monoclinic Rb2KPuF6 (rubidium potassium plutonium fluoride) (space group P2_1/c)
functional: DFT (r2SCAN)
energy separation to the next valence band of the same spin: 0.00 eV